{"compound": "P substituting for Sc at the Σ11 (113)[1-10] symmetric tilt grain boundary in L12 Al3Sc", "system": "0.9 solutes per nm² of boundary", "method": "DFT-PBEsol", "remark": "not checked against measurements", "segregation energy from the same sort of site in bulk Al3Sc (negative if bound) (most stable site) [eV]": -1.35}